When tetragonal SrMgS2 (space group P4/mmm, no. 123) (on the lattice of CaMgS2) is calculated with rMGGAC, the calculated lowest direct bandgap is 3.224 eV.